First-principles data

With PET-OMat-S (machine-learned potential), we obtain for the neutral point defect V_Ga in Fe3Ga (Pm-3n) (32-atom cell, Ga-rich) a defect formation energy of 2.86 eV.

With DFT-LDA, we obtain for the neutral point defect V_Si (site 4 of 4) in ordered Ge0.125Si0.875 (P2/c) (32-atom cell, Si-rich) (remark: doubtful: it includes the strain energy of another functional's geometry) a defect formation energy of 3.97 eV.